Formula; System; Method; Remark; Result
NH3-induced Si–Si bond breaking in the water-solvated silicon model cluster SiH3-SiH3; 3 extra explicit H2O, [etchant] = 1 M, direct route, no adduct; DLPNO-CCSD(T)/CBS//B3LYP-D4 plus ωB97M-V/SMD solvation; this method missed its lab check; "Gibbs energy of the reactant complex relative to the separated reactants (25 °C) 30.6 kJ/mol; Gibbs energy of the intermediate relative to the separated reactants (with the bond broken and a new group on the center, 25 °C) 140.1 kJ/mol; Gibbs energy of the second transition state relative to the separated reactants (2 H transfers, 25 °C) 155.9 kJ/mol; Gibbs energy of the product complex relative to the separated reactants (25 °C) -35.6 kJ/mol"
breaking of the Ga-O bond in a cluster model of Ga2O3, Ga(OH)F(H2O)-OGa(OH)2(H2O), on reaction with HCl in the aqueous phase; 3 more waters included explicitly, 1 mol dm⁻³ etchant with its components already associated, metal first takes up the new ligand; ωB97M-V/SMD//B3LYP-D4; "this method missed its lab check; includes the metal's uptake of water; the metal may hold too few waters; forms with a further bridge, which can be much lower, were left out"; "Gibbs energy of the reactant complex relative to the separated reactants (25 °C) -37.0 kJ/mol; Gibbs energy of the first transition state relative to the separated reactants (Ga-Cl forms, 25 °C) -13.3 kJ/mol; Gibbs energy of the intermediate relative to the separated reactants (with the bond whole and a new group other than water on the metal, 25 °C) -51.3 kJ/mol; Gibbs energy of the second transition state relative to the separated reactants (Ga-O breaks, 25 °C) -10.5 kJ/mol; Gibbs energy of the product complex relative to the separated reactants (25 °C) -34.7 kJ/mol"
rupture of the Si–O bond of Si(OH)2F-OSiH3 (a molecular model of SiO2) by F⁻-assisted water attack in aqueous medium; 1 M etchant, 3 more waters treated explicitly, associative channel; LC-ωPBE-D3(BJ)/SMD//B3LYP-D4; this method missed its lab check; "Gibbs energy of the reactant complex relative to the separated reactants (25 °C) 2.6 kJ/mol; Gibbs energy of the first transition state relative to the separated reactants (Si-O forms, 25 °C) 36.5 kJ/mol; Gibbs energy of the first intermediate relative to the separated reactants (adduct, 25 °C) 33.3 kJ/mol; Gibbs energy of the second intermediate relative to the separated reactants (adduct, 25 °C) 37.7 kJ/mol; Gibbs energy of the third transition state relative to the separated reactants (Si-O breaks and H transfer, 25 °C) 41.7 kJ/mol; Gibbs energy of the product complex relative to the separated reactants (25 °C) 18.3 kJ/mol"
aqueous Si–N cleavage of the Si(OH)3-NHSi(OH)3 cluster model of SiN_x with water as the reactant and H3PO4 as the promoter; 1 M etchant, 3 more waters treated explicitly, associative channel; LC-ωPBE-D3(BJ)/SMD//B3LYP-D4; this method missed its lab check; "Gibbs energy of the reactant complex relative to the separated reactants (25 °C) 20.0 kJ/mol; Gibbs energy of the first transition state relative to the separated reactants (Si-O forms, 25 °C) 46.8 kJ/mol; Gibbs energy of the intermediate relative to the separated reactants (adduct, 25 °C) 22.7 kJ/mol; Gibbs energy of the product complex relative to the separated reactants (25 °C) -40.5 kJ/mol"
wet-etch step in which aqueous Cl⁻ breaks the Mo-O bond of the MoO3 cluster model MoO2(OH)-OMoO2OH; pathway with the entering group first bound to the metal, at 1 M etchant with 3 more explicit waters; r2SCAN-D4/SMD//B3LYP-D4; "this method missed its lab check; includes the metal's uptake of water; the metal may hold too few waters; forms with a further bridge, which can be much lower, were left out"; "Gibbs energy of the reactant complex relative to the separated reactants (25 °C) -35.2 kJ/mol; Gibbs energy of the first transition state relative to the separated reactants (Mo-Cl forms, 25 °C) -1.0 kJ/mol; Gibbs energy of the intermediate relative to the separated reactants (with the bond whole and a new group other than water on the metal, 25 °C) -14.5 kJ/mol; Gibbs energy of the product complex relative to the separated reactants (25 °C) -15.8 kJ/mol"
the aqueous cleavage of the Ti-O bond of Ti(OH)2F-OTi(OH)3 (a cluster model of TiO2) by HF2⁻; 3 further explicit waters, etchant at 1 mol/L, a path on which the metal first binds the new group; ωB97M-V/C-PCM//B3LYP-D4; "this method missed its lab check; includes the metal's uptake of water; the metal may hold too few waters; forms with a further bridge, which can be much lower, were left out"; "Gibbs energy of the reactant complex relative to the separated reactants (25 °C) 15.0 kJ/mol; Gibbs energy of the first transition state relative to the separated reactants (Ti-F forms and H transfer, 25 °C) 4.7 kJ/mol; Gibbs energy of the first intermediate relative to the separated reactants (with the bond whole and a new group other than water on the metal, 25 °C) -45.4 kJ/mol; Gibbs energy of the second transition state relative to the separated reactants (Ti-F forms, 25 °C) -22.2 kJ/mol; Gibbs energy of the second intermediate relative to the separated reactants (with the bond whole and a new group other than water on the metal, 25 °C) -78.1 kJ/mol; Gibbs energy of the third transition state relative to the separated reactants (Ti-O breaks, 25 °C) -17.4 kJ/mol"
HF2⁻ pathway for Si–N cleavage of the SiO_xN_y model cluster Si(OSiH3)2(OH)-NHSiH3 in water; 1 M etchant, 3 more waters treated explicitly, associative channel; ωB97M-V/SMD//B3LYP-D4; this method missed its lab check; "Gibbs energy of the reactant complex relative to the separated reactants (25 °C) 17.9 kJ/mol; Gibbs energy of the first transition state relative to the separated reactants (Si-F forms, 25 °C) 55.4 kJ/mol; Gibbs energy of the intermediate relative to the separated reactants (adduct, 25 °C) 7.3 kJ/mol; Gibbs energy of the second transition state relative to the separated reactants (Si-N breaks, 25 °C) 10.1 kJ/mol; Gibbs energy of the product complex relative to the separated reactants (25 °C) -13.5 kJ/mol"
the aqueous oxidation of the Si-H bond of Si(SiH3)(OH)2-H (a cluster model of silicon) by HO2⁻; 3 further explicit waters, etchant at 1 mol/L, multistep oxidation; PBE0-D3(BJ)/SMD//B3LYP-D4; this method missed its lab check; "Gibbs energy of the reactant complex relative to the separated reactants (25 °C) -21.4 kJ/mol; Gibbs energy of the first transition state relative to the separated reactants (Si-O forms, 25 °C) 18.0 kJ/mol; Gibbs energy of the intermediate relative to the separated reactants (adduct, 25 °C) -3.5 kJ/mol; Gibbs energy of the second transition state relative to the separated reactants (H-O forms, Si-H breaks, O-O breaks and H transfer, 25 °C) 32.3 kJ/mol; Gibbs energy of the product complex relative to the separated reactants (25 °C) -459.9 kJ/mol"